First-principles data

Task: estimate the HSE06 result for Al2O3/In0.5Ga0.5As(110) with As_Ga near the interface (5.0 Å into In0.5Ga0.5As from interface 2, lower (110) face of In0.5Ga0.5As against Al2O3, site bonded to 4 As) (remark: one site in one model; this method missed its lab check).
Answer: transition level above valence band of amorphous Al2O3 (+1/0) 3.74 eV and transition level below conduction band of amorphous Al2O3 (+1/0) 1.70 eV

Task: estimate the r2SCAN result for an O atom (bonded to 3 Ga; 2.52 Å from the defect) at an O vacancy (charge +2; the missing O was bonded to 2 In and 2 Ga; nearest metals Ga at 1.7 Å, Ga at 2.2 Å, In at 2.5 Å, In at 2.9 Å and Ga at 3.1 Å) in amorphous In-Ga oxide (In:Ga = 1:5) (remark: not checked against measurements; a learned potential made the glass; includes a lasting rearrangement of the glass; without the cell's charged background, about 0.2 eV higher per unit of positive charge; with the core hole its sign may differ).
Answer: initial-state O 1s binding-energy shift (relative to its element's mean in the defect-free film) 0.34 eV and initial-state O 1s binding-energy shift (relative to the same atom without the defect) 0.09 eV

Q: What does r2SCAN ΔSCF on r2SCAN+rVV10 geometries give for an F atom (in F4W; bonded to W; one of 4 alike) of the adsorbed product of the step O-H* + O-WF5* → (O)2WF4* + HF (earlier: WF6 binds at O-H and loses F as HF) on hydroxylated α-Al2O3(0001) (15.3 bridging OH/nm²) (surface coverage 0.73 nm⁻²) (remark: its lab check passed, but had no case like this; the product may have lower forms)?
A: The core-level F 1s binding energy (from the vacuum level of the adsorbate-free surface, calibrated to one measured line) is 688.84 eV.

Q: What does ωB97M-V/SMD//B3LYP-D4 with no outer waters give for [Sn(C6H4O2)(OH)4]2− in water (octahedral, singlet, ligand bound by 2 phenolic O; ligand, in any protonation state: catecholate)?
A: The HOMO energy is -7.310 eV, the LUMO energy (may be a diffuse state) is 0.655 eV, the continuum solvation energy is -814.4 kJ/mol and the dipole moment (about the center of mass) is 6.84 D.

Q: What does HSE06 give for a C dopant on an O site (C(O)) in A-lanthanum(III) oxide (charge 0, spin 1, on the O site with 6 La at a mean 2.73 Å, about C2h symmetry, nucleus: La with 6 O at 2.34 to 2.76 Å and 1 C at 2.79 Å, 2.79 Å from the atom with the most spin, mean of 4 alike)?
A: The net spin on the atom (in its Voronoi cell) is 0.044 electrons, the net s spin on the atom (in its PAW sphere) is 0.003 electrons, the net p spin on the atom (in its PAW sphere) is 0.011 electrons, the net d spin on the atom (in its PAW sphere) is 0.010 electrons and the net f spin on the atom (in its PAW sphere) is 0.006 electrons.

Q: What does HSE06 give for a Mo dopant on a Ti site (Mo(Ti)) in tetragonal strontium titanium oxide (charge +1, spin 1/2, about C1 symmetry, nucleus: O with 1 Mo at 1.94 Å, 1 Ti at 2.02 Å and 2 Sr at 2.72 to 2.76 Å, 1.94 Å from the atom with the most spin) (remark: some of the distortion may be the host's own)?
A: The isotropic ¹⁷O hyperfine coupling a is -0.90 MHz, the axial ¹⁷O hyperfine coupling b (A∥ = a + 2b) is -9.23 MHz, the quadrupole coupling eQVzz/h of ¹⁷O is -1.91 MHz, the field-gradient asymmetry η is 0.88, the net spin on the atom (in its Voronoi cell) is 0.060 electrons and the net p spin on the atom (in its PAW sphere) is 0.033 electrons.

Q: What does HSE06 on r2SCAN geometries give for an extra La atom in densified amorphous SiO2 (net charge +3, Fermi energy at midgap, cell average over ground-state sites) (remark: not checked against measurements; the glass is a bond-switching model)?
A: The solution energy (against a free La atom) is -5.19 eV.

Task: estimate the HSE06 on r2SCAN geometries result for a Ga atom (bonded to 5 O; 3.12 Å from the defect) at an O vacancy (charge 0; the missing O was bonded to 3 Ga; nearest metals Ga at 1.6 Å, Ga at 1.6 Å, Ga at 2.7 Å, Ga at 3.1 Å and Ga at 3.6 Å) in amorphous form of Ga2O3 (remark: such values missed their lab check; a learned potential made the glass; the sign means little, as η is near 1).
Answer: quadrupole coupling C_Q of ⁷¹Ga 11.5 MHz

Q: What does HSE06 on r2SCAN geometries give for an O atom (bonded to 2 Ga and 2 Zn; 2.14 Å from the defect) at interstitial H (charge +1; as a hydroxyl; nearest metals Zn at 2.4 Å, Zn at 2.4 Å, Zn at 2.4 Å, Zn at 2.7 Å and Ga at 2.7 Å) in amorphous GaZnO_x (Ga/Zn = 1/1) (remark: such values missed their lab check; a learned potential made the glass)?
A: The quadrupole coupling C_Q of ¹⁷O is -3.76 MHz.

Q: What does DD-PBE0 give for F on O's site in amorphous InGaZnO4 (cooled at 3 K/ps) (at an O site originally bonded to Ga at 1.88 Å, Zn at 2.02 Å, Zn at 2.10 Å, In at 2.29 Å) (remark: a learned potential made the glass; not checked against measurements; one site in one model)?
A: The Fermi level, counted upwards from the conduction band minimum, at which the ion takes two electrons and parts into a neutral O vacancy and a distant ion (charge +1) is 0.50 eV.

Q: What does rev-vdW-DF2 give for F ingress at the Sc-terminated (010) face of ScSi (axes c < a < b, weakest-bound atom of a 10.3 F atoms/nm² adlayer (6 per cell), others kept on the surface, from its most stable surface site to its most stable site within 2.15 Å below the surface) (remark: not checked against measurements; the saddle leads to a state with another adatom moved)?
A: The overall barrier (without zero-point energy) is 1.31 eV.

Q: What does r2SCAN give for ScAl2 in No. 227?
A: The bulk density of states at the Fermi level is 0.564 states/(eV atom).

Task: estimate the HSE06 result for the Y–Sr complex (Y(Hf)–Sr(Hf)) in HfO2 (hafnium dioxide) in No. 29 (charge 0, spin 1/2, about C1 symmetry, nucleus: Hf with 7 O at 2.06 to 2.27 Å, 2.1 Å from the atom with the most spin) (remark: a lower, rearranged state exists; the electron may be partly the host's own).
Answer: net spin on the atom (in its Voronoi cell) -0.012 electrons, net s spin on the atom (in its PAW sphere) -0.001 electrons, net p spin on the atom (in its PAW sphere) -0.001 electrons and net d spin on the atom (in its PAW sphere) -0.012 electrons

Task: estimate the r2SCAN result for a Ga atom (with a share of the trapped electrons; neighbours O at 1.89 and 2.03 Å; H at 1.70 Å; nearest metal In at 2.64 Å; 1.53 Å from the defect) at an O vacancy holding one H (charge -1; as H on metal; the missing O was bonded to 3 In and 1 Ga; nearest metals Ga at 1.5 Å, In at 2.4 Å, In at 2.4 Å, In at 2.5 Å and Ga at 3.6 Å) in amorphous InGaO_x (In/Ga = 1/1) (remark: not checked against measurements; a learned potential made the glass; it may ionize in a larger cell; metals trap two of the electrons, and in HSE06 such forms are almost never as stable as charge +1; without the cell's charged background, about 0.2 eV higher per unit of positive charge; with the core hole its sign may differ).
Answer: initial-state Ga 1s binding-energy shift (relative to its element's mean in the defect-free film) 0.48 eV and initial-state Ga 1s binding-energy shift (relative to the same atom without the defect) -0.12 eV

Q: What does HSE06 on r2SCAN geometries give for an In atom (bonded to 5 O; to 6 O without the defect; 3.95 Å from the defect) at interstitial H (charge -1; as H on metal; nearest metals Zn at 1.9 Å, In at 1.9 Å, Zn at 2.2 Å, Zn at 2.5 Å and Zn at 3.2 Å) in amorphous 1:1:4 indium-gallium-zinc oxide (remark: such values missed their lab check, which had only other elements; a learned potential made the glass; usually not the lowest form at this charge; includes a lasting rearrangement of the glass)?
A: The quadrupole coupling C_Q of ¹¹⁵In is 183 MHz.

Task: estimate the HISS result for interstitial H near the Si(001)/Al2O3 interface (Δz = 3.7 Å into Si from interface 1 (top (001) face, Si against Al2O3), 2 Si bonded in the +1 state, 1 Si in the -1 state) (remark: one site in one model; the same calculation in HSE06 missed its lab check).
Answer: transition level above valence band of Si (0/-1) 1.12 eV